Crystal & Space group & Theory & Result \\
\hline
C$_{2}$Hf$_{2}$NTa & P3m1 & MACE-MPA-0 (machine-learned potential) & isotropic shear modulus μ (Hill approximation) 173.9 GPa; isotropic Young's modulus in the Voigt–Reuss–Hill (VRH) scheme 437.0 GPa; C$_{11}$ 536.9 GPa; C$_{12}$ 180.6 GPa; C$_{13}$ 183.4 GPa; C$_{33}$ 526.1 GPa \\
AgCa$_{2}$Mg$_{3}$ & P6$_{3}$/mmc & PET-OMat-S (machine-learned potential) & isotropic shear modulus μ (Hill approximation) 19.08 GPa; isotropic Young's modulus in the Voigt–Reuss–Hill (VRH) scheme 48.12 GPa; C$_{11}$ 57.60 GPa; C$_{12}$ 21.28 GPa; C$_{13}$ 20.60 GPa; C$_{33}$ 61.71 GPa \\
InMg$_{4}$Ti & Amm2 & SevenNet-l3i5 (machine-learned potential) & isotropic shear modulus μ (Hill approximation) 10.81 GPa; isotropic Young's modulus in the Voigt–Reuss–Hill (VRH) scheme 29.62 GPa; highest zone-center phonon frequency of the computed cell 222.7 1/cm; ΔE$_{mix}$ vs. Amm2 Ti$_{5}$In and Amm2 Mg$_{5}$In 126.8 meV/atom; Voigt-Reuss-Hill Poisson ratio ν$_{VRH}$ 0.370; longitudinal acoustic velocity (polycrystalline average) 3.985 km/s \\
Cd$_{4}$Hg$_{3}$S$_{8}$Zn & Pm & GGA-PBEsol & isotropic shear modulus μ (Hill approximation) 18.31 GPa; isotropic Young's modulus in the Voigt–Reuss–Hill (VRH) scheme 50.05 GPa; Voigt-Reuss-Hill Poisson ratio ν$_{VRH}$ 0.367 \\
HfNbSnTi & P4mm & PET-OMat-S (machine-learned potential) & isotropic shear modulus μ (Hill approximation) 47.14 GPa; isotropic Young's modulus in the Voigt–Reuss–Hill (VRH) scheme 124.8 GPa; C$_{11}$ 153.7 GPa; C$_{12}$ 116.6 GPa; C$_{13}$ 83.74 GPa; C$_{33}$ 185.7 GPa \\
Hf$_{3}$InZn$_{2}$ & P4/mmm & MACE-MPA-0 (machine-learned potential) & isotropic shear modulus μ (Hill approximation) 45.71 GPa; isotropic Young's modulus in the Voigt–Reuss–Hill (VRH) scheme 119.5 GPa; C$_{11}$ 152.1 GPa; C$_{12}$ 64.23 GPa; C$_{13}$ 92.32 GPa; C$_{33}$ 130.0 GPa \\
Al$_{3}$As$_{5}$Ga$_{3}$P & R3 & GFN1-xTB (tight binding) & isotropic shear modulus μ (Hill approximation) 31.28 GPa; isotropic Young's modulus in the Voigt–Reuss–Hill (VRH) scheme 80.48 GPa; C$_{11}$ 108.5 GPa; C$_{12}$ 46.51 GPa; C$_{13}$ 31.59 GPa; C$_{33}$ 129.0 GPa \\
Ir4Co6AgRh & Fmm2 & PET-OMat-S (machine-learned potential) & isotropic shear modulus μ (Hill approximation) 101.1 GPa; isotropic Young's modulus in the Voigt–Reuss–Hill (VRH) scheme 252.8 GPa; highest zone-center phonon frequency of the computed cell 245.7 1/cm; ΔE$_{mix}$ vs. Pmm2 Ir$_{2}$Co$_{3}$Ag and Pmm2 Ir$_{2}$Co$_{3}$Rh 16.14 meV/atom; Voigt-Reuss-Hill Poisson ratio ν$_{VRH}$ 0.250; longitudinal acoustic velocity (polycrystalline average) 4.633 km/s \\
GeS$_{4}$Se$_{4}$Sn$_{3}$ & P1 & SevenNet-l3i5+D3(BJ) (machine-learned potential) & isotropic shear modulus μ (Hill approximation) 8.49 GPa; isotropic Young's modulus in the Voigt–Reuss–Hill (VRH) scheme 21.36 GPa; highest zone-center phonon frequency of the computed cell 381.9 1/cm; ΔE$_{mix}$ vs. Pc GeSeS and Pc SnSeS -1.665 meV/atom; Voigt-Reuss-Hill Poisson ratio ν$_{VRH}$ 0.259 \\
Sn2Si5C & I-4 & PET-MAD-S 1.6 (machine-learned potential) & isotropic shear modulus μ (Hill approximation) 56.09 GPa; isotropic Young's modulus in the Voigt–Reuss–Hill (VRH) scheme 138.5 GPa; C$_{11}$ 144.0 GPa; C$_{12}$ 56.63 GPa; C$_{13}$ 60.34 GPa; C$_{33}$ 139.1 GPa \\
B$_{3}$Fe$_{2}$Ru & R32 & PET-OMat-S (machine-learned potential) & isotropic shear modulus μ (Hill approximation) 157.1 GPa; isotropic Young's modulus in the Voigt–Reuss–Hill (VRH) scheme 399.8 GPa; highest zone-center phonon frequency of the computed cell 640.2 1/cm; ΔE$_{mix}$ vs. P$\bar{6}$m2 RuB and P$\bar{6}$m2 FeB 39.66 meV/atom; Voigt-Reuss-Hill Poisson ratio ν$_{VRH}$ 0.272; longitudinal acoustic velocity (polycrystalline average) 8.092 km/s \\
Be$_{2}$MgSe$_{3}$ & Cc & GGA-PBEsol & isotropic shear modulus μ (Hill approximation) 32.61 GPa; isotropic Young's modulus in the Voigt–Reuss–Hill (VRH) scheme 84.03 GPa; Voigt-Reuss-Hill Poisson ratio ν$_{VRH}$ 0.288 \\
Co5Ni4Ag3 & Cm & MACE-MPA-0 (machine-learned potential) & isotropic shear modulus μ (Hill approximation) 44.02 GPa; isotropic Young's modulus in the Voigt–Reuss–Hill (VRH) scheme 119.9 GPa; highest zone-center phonon frequency of the computed cell 255.4 1/cm; Voigt-Reuss-Hill Poisson ratio ν$_{VRH}$ 0.362; longitudinal acoustic velocity (polycrystalline average) 4.701 km/s; speed of sound (shear waves, polycrystal) 2.184 km/s \\
I$_{2}$S$_{2}$Zr & P$\bar{1}$ & PET-OMAD-S+D3(BJ) (machine-learned potential) & isotropic shear modulus μ (Hill approximation) 13.03 GPa; isotropic Young's modulus in the Voigt–Reuss–Hill (VRH) scheme 32.74 GPa; Voigt-Reuss-Hill Poisson ratio ν$_{VRH}$ 0.256 \\
MgPd3Au3 & P63/m & PET-OMat-S (machine-learned potential) & isotropic shear modulus μ (Hill approximation) 36.19 GPa; isotropic Young's modulus in the Voigt–Reuss–Hill (VRH) scheme 99.26 GPa; C$_{11}$ 185.5 GPa; C$_{12}$ 109.8 GPa; C$_{13}$ 91.07 GPa; C$_{33}$ 202.8 GPa \\
AuBiPdSn & P3m1 & PET-MAD-S 1.6 (machine-learned potential) & isotropic shear modulus μ (Hill approximation) 13.95 GPa; isotropic Young's modulus in the Voigt–Reuss–Hill (VRH) scheme 39.50 GPa; C$_{11}$ 89.65 GPa; C$_{12}$ 70.57 GPa; C$_{13}$ 65.18 GPa; C$_{33}$ 123.6 GPa \\
PtV$_{7}$ & I4/mmm & MEAM (force field) & isotropic shear modulus μ (Hill approximation) 62.00 GPa; isotropic Young's modulus in the Voigt–Reuss–Hill (VRH) scheme 166.1 GPa; C$_{11}$ 262.3 GPa; C$_{12}$ 124.0 GPa; C$_{13}$ 134.4 GPa; C$_{33}$ 241.6 GPa \\
Ag$_{2}$PdSc$_{3}$ & P4/mmm & PET-OMat-S (machine-learned potential) & isotropic shear modulus μ (Hill approximation) 27.48 GPa; isotropic Young's modulus in the Voigt–Reuss–Hill (VRH) scheme 74.51 GPa; C$_{11}$ 107.0 GPa; C$_{12}$ 74.62 GPa; C$_{13}$ 76.97 GPa; C$_{33}$ 104.0 GPa \\
Ca2LaInSeS3 & Pm & r²SCAN & isotropic shear modulus μ (Hill approximation) 24.59 GPa; isotropic Young's modulus in the Voigt–Reuss–Hill (VRH) scheme 63.35 GPa; ΔE$_{mix}$ vs. P2/m Ca$_{2}$LaInSe$_{4}$ and P2/m Ca$_{2}$LaInS$_{4}$ 0.839 meV/atom; Voigt-Reuss-Hill Poisson ratio ν$_{VRH}$ 0.288; longitudinal acoustic velocity (polycrystalline average) 4.537 km/s; speed of sound (shear waves, polycrystal) 2.476 km/s \\
RhScSi$_{3}$ & Cmmm & PET-OMAD-S (machine-learned potential) & isotropic shear modulus μ (Hill approximation) 56.19 GPa; isotropic Young's modulus in the Voigt–Reuss–Hill (VRH) scheme 146.8 GPa; Voigt-Reuss-Hill Poisson ratio ν$_{VRH}$ 0.306; longitudinal acoustic velocity (polycrystalline average) 6.494 km/s; speed of sound (shear waves, polycrystal) 3.433 km/s; elastic Debye temperature θ$_{D}$ 451.8 K \\
Ag$_{2}$Al$_{2}$STe$_{3}$ & C2 & MACE-MPA-0 (machine-learned potential) & isotropic shear modulus μ (Hill approximation) 13.99 GPa; isotropic Young's modulus in the Voigt–Reuss–Hill (VRH) scheme 37.66 GPa; highest zone-center phonon frequency of the computed cell 352.0 1/cm; Voigt-Reuss-Hill Poisson ratio ν$_{VRH}$ 0.346; longitudinal acoustic velocity (polycrystalline average) 3.485 km/s; speed of sound (shear waves, polycrystal) 1.693 km/s \\
LiPbRhZr & F$\bar{4}$3m & PET-OMat-S (machine-learned potential) & isotropic shear modulus μ (Hill approximation) 51.26 GPa; isotropic Young's modulus in the Voigt–Reuss–Hill (VRH) scheme 133.4 GPa; C$_{11}$ 156.8 GPa; C$_{12}$ 89.48 GPa; C$_{44}$ 67.92 GPa; Voigt-Reuss-Hill Poisson ratio ν$_{VRH}$ 0.301 \\
CuGa$_{2}$Hf$_{2}$ & P4/mbm & GGA-PBEsol & isotropic shear modulus μ (Hill approximation) 72.81 GPa; isotropic Young's modulus in the Voigt–Reuss–Hill (VRH) scheme 185.6 GPa; C$_{11}$ 187.1 GPa; C$_{12}$ 126.7 GPa; C$_{13}$ 96.76 GPa; C$_{33}$ 219.9 GPa \\
BrSbTe & P3m1 & MACE-MPA-0+D3(BJ) (machine-learned potential) & isotropic shear modulus μ (Hill approximation) 10.70 GPa; isotropic Young's modulus in the Voigt–Reuss–Hill (VRH) scheme 27.54 GPa; C$_{11}$ 45.65 GPa; C$_{12}$ 17.95 GPa; C$_{13}$ 12.66 GPa; C$_{33}$ 25.84 GPa \\